First-principles data

1. MgV₂Cl₆ (magnesium vanadium chloride) in R3: r2SCAN+U volume 21.9 Å³/atom
2. RbMgAlF₆ (rubidium magnesium aluminum fluoride) in Imma: HSE06 computed least direct gap 9.11 eV